Simulation summary

crystal  space group  theory  remark  top optical phonon [cm⁻¹]
orthorhombic TiCoCuAl  Pmmm  revPBE  without LO-TO splitting  340